Computed values

GGA-PBEsol run on Ag1 Co6 Ni1 [P4/mmm, #123], under 6 GPa pressure finished: atomic volume = 10.9 A^3/atom
GGA-PBEsol run on Co1 Ni1 Si2 V2 [P-4m2, #115], +1% (001) biaxial strain (remark: doubtful) finished: near-EF spin polarization = 25.82 %
HSE06 run on TiV6Mn2 [C2/m] finished: calculated VBM–CBM gap = 0.00 eV
HSE06+D3(BJ) run on CH7B3O [P-1, #2] finished: calculated VBM–CBM gap = 5.61 eV
HSE06+D3 run on C8H4N2S2 [P2_1/c, #14], under 3 GPa pressure finished: calculated Eg^dir = 3.670 eV, mh* (harmonic average over directions) = 1.895 mₑ
r²SCAN run on Al1 B2 Lu1 O6 [R-3, #148], +0.8% (0001) biaxial strain finished: atomic volume = 9.6 A^3/atom
HSE06 run on FeCoPd4Ni5 [Cm], +3% biaxial strain in the (001) plane, other dimensions held finished: magnetization M = 1.01 μ_B/atom
LDA run on gamma′-AlCo3, +1.5% (001) biaxial strain finished: magnetization M = 0.87 μ_B/atom
HISS run on VSe [P63/mmc], -2.4% biaxial strain in the (10-10) plane (remark: not the ground state) finished: magnetization M = 1.50 μ_B/atom
TM run on Ba1 In6 Mg2 Sr1 [C222, #21], -3% (001) biaxial strain finished: near-Fermi-level density of states (DOS, window half-width ≈ 0.2 eV) = 0.327 states/eV per atom
HSE06 run on MgAgZn2Te4 [Ama2] finished: E_form = -0.51 eV per atom
r²SCAN+D3(BJ) run on W4S3Se5 [Pm], +1.6% biaxial strain in the (001) plane finished: lattice constant a = 5.716 Å, b-axis lattice constant = 3.301 Å, c-axis lattice parameter = 12.75 Å, D_calc = 8.466 g cm⁻³, average nearest-neighbor distance ⟨dNN⟩ = 2.469 Å, min. Se–1NN distance = 2.532 Å